First-principles data

the aqueous Si(OH)F₂-OSiH₃ + HF reaction (Si–O cleavage, SiO₂ cluster model) (1 M etchant, 4 more waters treated explicitly, associative channel) was studied in ωB97M-V/C-PCM//B3LYP-D4 (remark: this method missed its lab check), where its Gibbs energy barrier at 25 °C (largest rise from the reactants or any minimum reached first) equals 48.7 kJ/mol and its log10 of the Eyring rate per bond in s⁻¹ (25 °C, 1 mol/L of etchant) equals 4.3.
the aqueous cleavage of the Sc-N bond of ScF2(H2O)-NHSc(OH)2(H2O) (a cluster model of ScN) by HCl (3 further explicit waters, etchant at 1 mol/L, its parts already together, a path on which the metal first binds the new group) was studied in PBE0-D3(BJ)/SMD//B3LYP-D4 (remark: this method missed its lab check; the metal has fewer neighbors than in many solids, so may react far more easily than its film; the metal may hold too few waters; ωB97M-V's barriers on metals are below measured ones; forms with a further bridge, which can be much lower, were left out), where its Gibbs energy barrier at 25 °C (largest rise from the reactants or any minimum reached first) equals 50.1 kJ/mol and its log10 of the Eyring rate per bond in s⁻¹ (25 °C, 1 mol/L of preassociated etchant) equals 4.0.
Si–O bond cleavage in Si(GeH₃)₃-OH (a cluster model of SiGe) by F⁻ in aqueous solution (1 M etchant, 3 more waters treated explicitly, associative channel) was studied in LC-ωPBE-D3(BJ)/SMD//B3LYP-D4 (remark: this method missed its lab check), where its Gibbs energy barrier at 25 °C (largest rise from the reactants or any minimum reached first) equals 93.7 kJ/mol and its log10 of the Eyring rate per bond in s⁻¹ (25 °C, 1 mol/L of etchant) equals -3.6.
Si-Si bond cleavage in SiH(SiH₃)₂-SiH₃ (a cluster model of silicon) by OH⁻ in aqueous solution (1 M etchant, 4 more waters treated explicitly, associative channel) was studied in r2SCAN-D4/SMD//B3LYP-D4 (remark: this method missed its lab check), where its Gibbs energy barrier at 25 °C (largest rise from the reactants or any minimum reached first) equals 65.4 kJ/mol and its log10 of the Eyring rate per bond in s⁻¹ (25 °C, 1 mol/L of etchant) equals 1.3.
Within ωB97M-V/SMD//B3LYP-D4, the aqueous cleavage of the Ge-Si bond of GeH2(OH)-SiH3 (a cluster model of SiGe) by NH2O⁻ (3 further explicit waters, etchant at 1 mol/L, associative path) (remark: this method missed its lab check; ωB97M-V's barriers for Ge and SiGe are far above those from measured etch rates) is found to have a Gibbs energy barrier at 25 °C (largest rise from the reactants or any minimum reached first) of 81.1 kJ/mol, a log10 of the Eyring rate per bond in s⁻¹ (25 °C, 1 mol/L of etchant) of -1.4 and a log10 of the second-order Eyring rate constant per bond in L mol⁻¹ s⁻¹ (25 °C, dilute limit) of -1.4.
Within ωB97M-V/C-PCM//B3LYP-D4, the aqueous InCl₂(H₂O)-NHIn(OH)₂(H₂O) + HCl reaction (In–N cleavage, InN cluster model) (microsolvated by 3 additional H2O, c(preassociated etchant) = 1 mol/L, entering ligand first adds to the metal center) (remark: this method missed its lab check; the metal has fewer neighbors than in many solids, so may react far more easily than its film; the metal may hold too few waters; ωB97M-V's barriers on metals are below measured ones; forms with a further bridge, which can be much lower, were left out) is found to have a Gibbs energy barrier at 25 °C (largest rise from the reactants or any minimum reached first) of 70.1 kJ/mol and a log10 of the Eyring rate per bond in s⁻¹ (25 °C, 1 mol/L of preassociated etchant) of 0.5.
Within LC-ωPBE-D3(BJ)/SMD//B3LYP-D4, the aqueous cleavage of the Si-O bond of Si(OH)2F-OH by H2PO4⁻ (3 further explicit waters, etchant at 1 mol/L, an alternative to the lowest path found, associative path) (remark: this method missed its lab check) is found to have a Gibbs energy barrier at 25 °C (largest rise from the reactants or any minimum reached first) of 32.3 kJ/mol.
Within ωB97M-V/C-PCM//B3LYP-D4, the silicon nitride wet-etch step in which aqueous H₃O⁺ breaks the Si-N bond of the model cluster SiF₃-NHSi(NH₂)₃ by acid hydrolysis (1 M etchant, 3 more waters treated explicitly, associative channel) (remark: this method missed its lab check; ωB97M-V's Si-N barriers are far below those from measured etch rates) is found to have a Gibbs energy barrier at 25 °C (largest rise from the reactants or any minimum reached first) of 38.8 kJ/mol and a log10 of the Eyring rate per bond in s⁻¹ (25 °C, 1 mol/L of etchant) of 6.0.
the aqueous cleavage of the Zn-O bond of Zn(OH)(H2O)2-OZn(OH)(H2O)2 (a cluster model of an oxide of In, Ga, Zn or Sn, such as IGZO or ITO) by NH2OH (by its O) (with 3 more explicit water molecules and 1 mol dm⁻³ etchant, entering group attaches to the metal first, not the most favourable route found) was studied in ωB97M-V/C-PCM//B3LYP-D4 (remark: this method missed its lab check; the metal has fewer neighbors than in many solids, so may react far more easily than its film; the metal may hold too few waters; ωB97M-V's barriers on metals are below measured ones; forms with a further bridge, which can be much lower, were left out), where its Gibbs energy barrier at 25 °C (largest rise from the reactants or any minimum reached first) equals 37.8 kJ/mol.
the aqueous cleavage of the Ge-Si bond of Ge(OH)2-Si on an edge of a ten-atom cage cut from silicon and capped with H, as on a (100) face, with Si elsewhere (a cluster model of SiGe) by HF2⁻ (3 further explicit waters, etchant at 1 mol/L, associative path) was studied in ωB97M-V/C-PCM//B3LYP-D4 (remark: this method missed its lab check; ωB97M-V's barriers for Ge and SiGe are far above those from measured etch rates), where its Gibbs energy barrier at 25 °C (largest rise from the reactants or any minimum reached first) equals 119.3 kJ/mol and its log10 of the Eyring rate per bond in s⁻¹ (25 °C, 1 mol/L of etchant) equals -8.1.